{"formula": "L12 PtNi3", "sg": "Pm-3m", "case": "+1.5% biaxial strain in the (001) plane", "xc": "PBEsol", "lowest zone-centre optic mode frequency (negative when imaginary) [cm⁻¹]": 149.8}
{"formula": "2H-barium nickelate", "xc": "SevenNet-0 (machine-learned potential)", "lowest zone-centre optic mode frequency (negative when imaginary) [cm⁻¹]": 40.22}
{"formula": "cubic AlRuPdIn", "sg": "No. 216", "xc": "r2SCAN", "lowest zone-centre optic mode frequency (negative when imaginary) [cm⁻¹]": 156.8}
{"formula": "Mo2Si3C5", "sg": "R3m", "xc": "PBEsol", "lowest zone-centre optic mode frequency (negative when imaginary) [cm⁻¹]": 71.22}
{"formula": "orthorhombic distrontium cuprate", "sg": "No. 71", "xc": "HSE12", "lowest zone-centre optic mode frequency (negative when imaginary) [cm⁻¹]": 118.3}
{"formula": "orthorhombic IrAsTe", "sg": "No. 31", "case": "biaxial ε_∥ = -2%, (100) plane", "xc": "PBEsol", "lowest zone-centre optic mode frequency (negative when imaginary) [cm⁻¹]": 96.83}
{"formula": "hexagonal TiPdGe", "sg": "No. 189", "case": "[11-20] axis strained uniaxially by +1%", "xc": "PBEsol", "lowest zone-centre optic mode frequency (negative when imaginary) [cm⁻¹]": 84.06}
{"formula": "Cs2SnP2", "sg": "Ibam", "xc": "r2SCAN", "lowest zone-centre optic mode frequency (negative when imaginary) [cm⁻¹]": 37.27, "direction-averaged optical dielectric constant": 5.258, "long-wavelength refractive index n_∞ averaged over polarisation directions": 2.293}
{"formula": "In3SbSe2", "sg": "I4/mmm", "case": "+1.6% uniaxial strain along [110]", "xc": "r2SCAN", "lowest zone-centre optic mode frequency (negative when imaginary) [cm⁻¹]": -25.82}
{"formula": "tetragonal Ca4AsBiO", "sg": "No. 107", "xc": "r2SCAN", "lowest zone-centre optic mode frequency (negative when imaginary) [cm⁻¹]": 76.28, "directionally averaged lattice thermal conductivity κ_L at 300 K [W/m·K]": 2.950, "lattice contribution to the thermal conductivity normal to the c axis at 300 K [W/m·K]": 3.349, "average κ_L at 300 K (isotopically pure) [W/m·K]": 2.969}
{"formula": "hexagonal Hf4AgGaN2", "sg": "No. 187", "xc": "PET-MAD-S 1.6 (machine-learned potential)", "lowest zone-centre optic mode frequency (negative when imaginary) [cm⁻¹]": 43.54}
{"formula": "monoclinic AlSiTe3", "sg": "No. 12", "xc": "r2SCAN+rVV10", "lowest zone-centre optic mode frequency (negative when imaginary) [cm⁻¹]": 67.71}
{"formula": "NbRhPb", "sg": "F-43m", "xc": "r2SCAN", "lowest zone-centre optic mode frequency (negative when imaginary) [cm⁻¹]": 159.8, "directionally averaged lattice thermal conductivity κ_L at 300 K [W/m·K]": 12.26, "average κ_L at 300 K (isotopically pure) [W/m·K]": 12.29}
{"formula": "tetragonal MgCd2HgSe4", "sg": "No. 121", "case": "biaxial ε_∥ = -1.2%, (001) plane", "xc": "r2SCAN", "lowest zone-centre optic mode frequency (negative when imaginary) [cm⁻¹]": 32.53}
{"formula": "monoclinic chlorine monofluoride", "sg": "No. 14", "xc": "r2SCAN+D3(BJ)", "lowest zone-centre optic mode frequency (negative when imaginary) [cm⁻¹]": 52.28}
{"formula": "rhombohedral Ru5Al2", "sg": "No. 166", "xc": "PBEsol", "lowest zone-centre optic mode frequency (negative when imaginary) [cm⁻¹]": 107.3}